## Mg₁₇Ba₂ (R-3m), K_Ba, substituted fraction x = 1/4
r2SCAN-L results
electronic DOS in a window of about ±0.4 eV centered on the Fermi energy: 0.513 states/eV per atom

## Y2CoAg (P4/mmm)
r²SCAN results
electronic DOS in a window of about ±0.4 eV centered on the Fermi energy: 0.586 states/eV per atom
spin polarization near the Fermi level: 12.11 %
highest spin moment of any atom: 1.381 Bohr magnetons

## MoTi₅Se₈ (P1), dopants on mutually distant sites
HSEsol results
electronic DOS in a window of about ±0.4 eV centered on the Fermi energy: 0.385 states/eV per atom

## AuRh₂Mg₈ (C2/m)
GGA-PBEsol results
electronic DOS in a window of about ±0.4 eV centered on the Fermi energy: 0.355 states/eV per atom
shear modulus (VRH average): 27.69 GPa
aggregate Young's modulus Y (VRH): 72.67 GPa
ν (Hill average): 0.312
polycrystalline P-wave velocity: 4.489 km/s
transverse acoustic velocity vT in polycrystalline form: 2.346 km/s

## NbIrCu4 (F-43m), neutral Nb-on-Cu antisite, 24-atom cell
HSE results
electronic DOS in a window of about ±0.4 eV centered on the Fermi energy: 0.376 states/eV per atom

## Ni₉MoTi₂ (P4/mmm)
v2-sregTM results
electronic DOS in a window of about ±0.4 eV centered on the Fermi energy: 1.102 states/eV per atom

## Ni₂LaGeN (C2/c), neutral v_Ge, 30 atoms per supercell
GGA-PBEsol results
electronic DOS in a window of about ±0.4 eV centered on the Fermi energy: 0.714 states/eV per atom

## Pd₆Ge₂Sb (P31m), Ga_Sb, substituted fraction x = 1/6
r2SCAN+rVV10 results
electronic DOS in a window of about ±0.4 eV centered on the Fermi energy: 0.195 states/eV per atom

## Ta₂Se (P4/nmm), Sb_Ta (13-fold site), Sb doping level: 12.5%
rev-vdW-DF2 results
remark: doubtful: the average over energy may be far from the value at the Fermi level itself, and can even change the other way
electronic DOS in a window of about ±0.4 eV centered on the Fermi energy: 0.526 states/eV per atom

## GaCdZn₂Rh₈Sc₄ (I4/mmm)
BEEF-vdW results
electronic DOS in a window of about ±0.4 eV centered on the Fermi energy: 0.427 states/eV per atom

## Sn₆Fe₆Ti (P6/mmm), Sb_Sn (site 1 of 3), substituted fraction x = 1/18
mBEEF results
remark: not the ground state
electronic DOS in a window of about ±0.4 eV centered on the Fermi energy: 0.472 states/eV per atom
spin polarization near the Fermi level: -27.31 %
total magnetization of the cell: 46.3 Bohr magnetons
highest spin moment of any atom: 2.582 Bohr magnetons

## GaZnCuY₃Mg₃ (P3), neutral Ga_Y, 27 atoms per supercell
DFT-LDA results
electronic DOS in a window of about ±0.4 eV centered on the Fermi energy: 0.694 states/eV per atom